First-principles data

amorphous 5:1:6 indium-gallium-zinc oxide, O atom (bonded to 1 In, 1 Ga and 1 Zn; to 1 In, 1 Ga and 2 Zn without the defect; 3.62 Å from the defect) at interstitial H (charge +1; as a hydroxyl; nearest metals Zn at 2.4 Å, Zn at 2.4 Å, In at 2.6 Å, Ga at 2.7 Å and In at 2.9 Å)
functional: HSE06 on r2SCAN geometries
remark: such values missed their lab check; a learned potential made the glass; the sign means little, as η is near 1
quadrupole coupling C_Q of ¹⁷O: 3.60 MHz

4H-silicon carbide (No. 186), defect pair of an Al atom occupying a Si lattice site and the Si vacancy, on the hexagonal site of Si and the quasi-cubic site of Si, net spin 2 μB at charge -1 and 3 μB at charge -2
functional: HSE06 hybrid DFT
remark: the same atoms are lower as another defect; the spin is unsure; may be a broken-symmetry spin state; the pair isn't bound at some charges; such barriers missed their lab check, and real ones can be far lower
classical capture barrier from the configuration-coordinate curves (electron capture at charge -1): 1.61 eV
Marcus capture barrier (electron capture at charge -1): 1.56 eV
Marcus capture barrier (hole capture at charge -2): 2.29 eV

originally bare (1-102) face of alpha-Al2O3 with 0.8 oxygen atoms removed per square nanometer and 2 Br put in place of each, 1.22 nm² cell
functional: r2SCAN+rVV10
mean Bader charge (added Br bonded to 1 Al): -0.82 e
mean Br-Al bond length (added Br bonded to 1 Al): 2.329 Å

a 2-atom Bi cluster on hydroxylated monoclinic HfO2(-111), with 2.3 terminal OH and 2.3 bridging OH per nm², lowest form found, unreacted with the surface
functional: DFT (PBEsol)
remark: the same calculation in r2SCAN+rVV10 missed its lab check
binding energy per atom against isolated adatoms (positive if bound): 1.19 eV
energy to detach one atom as an isolated adatom: 2.39 eV
binding energy per atom against free atoms (positive if bound): 1.92 eV

Y at the bcc Mo Σ3(110) twist grain boundary, one solute atom per 0.84 nm²
functional: RPBE
remark: the same calculation in r2SCAN missed its lab check
segregation energy from a substitutional site in bulk Mo (negative if bound) (most stable site): -0.06 eV

monoclinic zirconia, Tc atom occupying a Zr lattice site, net spin 0 μB at charge +3 and 1 μB at charge +2
functional: HSE06 + one-dimensional multiphonon theory
remark: the host also self-traps holes; other routes probably dominate; the repulsion is overstated; such values missed their lab check badly, and real capture can be far faster
direct multiphonon capture cross-section at 300 K (hole capture at charge +2): 9.5e-22 cm²
direct multiphonon capture cross-section at 150 K (hole capture at charge +2): 4.4e-23 cm²
direct multiphonon capture cross-section at 450 K (hole capture at charge +2): 3.7e-21 cm²
direct multiphonon capture coefficient at 300 K (hole capture at charge +2): 6.1e-15 cm³/s
activation energy of the capture cross-section near 300 K (hole capture at charge +2): 0.10 eV

wurtzite GaN co-doped with Be (16.7% of cation sites) and Ti (16.7% of cation sites), stress-free, one quasi-random Ga32Be8Ti8N48 cell, lowest unconstrained path found for polarization reversal in 48 formula units
functional: DFT-LDA
remark: not checked against measurements
switching barrier: 96.1 meV per formula unit

reaction Co(CH3CH(CH3)NCHCNCH(CH3)CH3)(iPr-dad)* → Co(iPr-dad)* + CH3CH(CH3)NCHCNCH(CH3)CH3* on Co/Si-terminated CoSi2(110), iPr-dad: 1,4-diisopropyl-1,4-diazabutadiene
functional: RPBE//rev-vdW-DF2
remark: this method puts whole depositions too far uphill
reaction energy (each species adsorbed separately): -2.37 eV

amorphous Ru37Ta37N26 with one Ta atom replaced by La, mean over sites
functional: r2SCAN meta-GGA
remark: a learned potential made the glass
Bader charge of La: 1.51 e
Bader volume of La: 19.1 Å³
magnetic moment of La: 0 μB
distance from La to its nearest atom: 2.39 Å

the reaction Rh(hfac)(CO)2* → Rh(CO)2* + hfac* on Rh(211) precovered with 5.6 Al per nm², 1.78 nm² cell, hfac: hexafluoroacetylacetonate
functional: RPBE//rev-vdW-DF2
remark: DFT didn't follow the whole path
energy of the transition state relative to the gas-phase reactant: -0.62 eV

bare bixbyite In2O3(111), ligand transfer O* + NbCl5 → O-NbCl4* + Cl*, which hands Cl to a top In atom (originally bonded to 5 O), 1.78 nm² cell
functional: HSE06-D3(BJ)//r2SCAN+rVV10
remark: not checked against measurements; a halogen has also taken the site of a surface O
reaction energy (from the separated reactants to the product, at the best site found): -3.85 eV

cation-anion co-doped ZrO2 (Gd on 12.5% of metal sites, F on 6.25% of anion sites) in the antipolar orthorhombic Pbca phase, stress-free, one quasi-random Zr28Gd4O60F4 cell
functional: DFT-LDA
remark: not checked against measurements
shortest edge of the pseudocubic cell: 5.046 Å
middle edge of the pseudocubic cell: 5.094 Å
longest edge of the pseudocubic cell: 5.240 Å

reconstructed clean β-Si3N4(0001), one impact of a neutral 50 eV Ar atom, incident along the normal, on a line that passes 0.67 Å from N 0.5 Å below the top and 1.64 Å from Si 0.9 Å below the top, slab at 0 K, at the moment of the greatest force on the projectile
functional: r2SCAN molecular dynamics
remark: one trajectory, not a mean
force on the projectile: 24.6 eV/Å
distance from the projectile to the nearest N atom: 1.62 Å
depth of the projectile (below the host's highest atom, negative above it): -0.88 Å
kinetic energy of the projectile: 38.72 eV

β-Ga2O3 (C2/m), Ta on Ga's site, on the Ga site with 6 O neighbours at a mean 2.00 Å, net spin 0 μB at charge +2 and 1 μB at charge +1
functional: HISS
remark: the host also self-traps holes; such values missed their lab check
vertical emission energy if radiative (hole capture at charge +1): 3.24 eV

O interstitial near the o-Hf0.5Zr0.5O2(100)/a-SiO2 interface, 0.4 Å into the orthorhombic Hf0.5Zr0.5O2 from interface 2, bonded to 1 Hf + 1 Si + 1 Zr at charge +2, bonded to 1 Hf + 1 Si + 1 Zr at charge -2
functional: HISS
remark: one site in one model; a metastable level in HSE06; the defect moves or rebonds away from this site; the same calculation in HSE06 missed its lab check
transition level above valence band of orthorhombic Hf0.5Zr0.5O2 (0/-1): 4.04 eV
transition level above valence band of orthorhombic Hf0.5Zr0.5O2 (-1/-2): 1.99 eV

Ti diffusion along the (10-13)[1-210] symmetric tilt grain boundary in hcp Ru
functional: r2SCAN meta-GGA
remark: this method missed its lab check
energy of the substitutional Ti above the most stable state of Ti there: 0.00 eV
energy of the pair of substitutional Ti and a vacancy on Ru sites above the most stable state of Ti there: 1.88 eV

N on Si's site with added H near the interface of Si2N2O on Si(001), 3.9 Å into the Si from interface 1
functional: TASK
remark: one site in one model; shallow levels aren't counted; includes a wider rearrangement of the stack
stable charge with the Fermi level at the VBM of Si: 1 e
stable charge with the Fermi level at the CBM of Si: 0.00 e

amorphous In-Ga oxide (In:Ga = 1:1), In atom (bonded to 5 O; 3.66 Å from the defect) at interstitial H (charge +1; as a hydroxyl; nearest metals In at 2.5 Å, Ga at 2.5 Å, Ga at 2.7 Å, Ga at 3.1 Å and Ga at 3.1 Å)
functional: r2SCAN meta-GGA
remark: such values missed their lab check, which had only other elements; a learned potential made the glass; includes a lasting rearrangement of the glass
quadrupole coupling C_Q of ¹¹⁵In: 87 MHz
field-gradient asymmetry η: 0.61

α-cristobalite SiO2(101) with 4.9 single silanols per nm², reaction O-SiH(NMe2)(OH)* + H2O → O-SiH(OH)2* + HNMe2 (co-reactant's ligand exchange; following O-H* + SiH(NMe2)3 → O-SiH(NMe2)2* + HNMe2 and then O-SiH(NMe2)2* + H2O → O-SiH(NMe2)(OH)* + HNMe2; the grafted Si is bonded to one O of the surface), 1.63 nm² cell
functional: r2SCAN+rVV10
remark: so low a frequency is only rough
lower bound on the transition state's imaginary frequency: 165 cm-1

reaction AlCpCl2* → AlCpCl* + Cl* on Al-terminated NiAl(100)
functional: harmonic transition-state theory on rev-vdW-DF2
remark: this method missed its lab check on barriers
log10 of the reaction probability per collision from the gas (300 °C): 0.0

a-Al2O3-coated a-SiO2, O atom (bonded to 2 Si at 1.61 to 1.62 Å with an angle of 122°; 3.4 Å from the defect's centre; 1.7 Å into the amorphous SiO2 from the interface) at interstitial H (charge -1; 3.8 Å into the amorphous SiO2 from the interface) in a stack
functional: HSE06 ΔSCF
remark: atoms' shifts narrowly missed their lab check; one small model of the interface; atoms move off their sites; includes this model's interface dipole; not converged with the cell's size
core-level O 1s binding-energy shift (relative to the mean line inside the amorphous Al2O3 without the defect): -0.46 eV

GaF3(01-12) surface at a six-coordinate site, reaction Ga(acac)2* + F* + Hacac(g) → Ga(acac)3* + HF(g) at a top Ga atom (originally bonded to 6 F), 2.01 nm² cell
functional: ωB97M-V//r2SCAN+rVV10
remark: not checked against measurements; a state may be metastable
reaction energy of the ligand's uptake: 1.12 eV

wurtzite AlN (P63mc), Be on Al's site next to Zr on Al's site, charge 0
functional: r2SCAN meta-GGA
remark: such values missed their lab check
initial-state N 1s binding-energy shift from the perfect crystal (one atom 1.2 Å from the defect's centre): -0.13 eV
initial-state N 1s binding-energy shift from the perfect crystal (one atom 1.9 Å from the defect's centre): 0.14 eV
initial-state N 1s binding-energy shift from the perfect crystal (mean over 2 atoms 2.7 Å from the defect's centre): 0.20 eV
initial-state N 1s binding-energy shift from the perfect crystal (mean over 2 atoms 2.8 Å from the defect's centre): -0.46 eV
initial-state N 1s binding-energy shift from the perfect crystal (one atom 3.4 Å from the defect's centre): 0.40 eV

bromine-terminated silicon (100) in the 2×1 reconstruction (one Br at each end of every dimer), one impact of a neutral 5 eV F atom, incident along the normal, on a line that passes 0.93 Å from Br 2.1 Å above the top and 0.70 Å from Si at the top, slab at 0 K, depths below the host's highest atom, negative above it
functional: r2SCAN molecular dynamics
remark: one trajectory, not a mean
kinetic energy of the slab (at 1.2 fs): 0.00 eV
kinetic energy of the slab (at 9.6 fs): 0.00 eV
kinetic energy of the slab (at 18 fs): 0.01 eV
kinetic energy of the slab (at 26.4 fs): 0.03 eV
kinetic energy of the slab (at 30.9 fs): 0.30 eV
kinetic energy of the slab (at 38.3 fs): 1.50 eV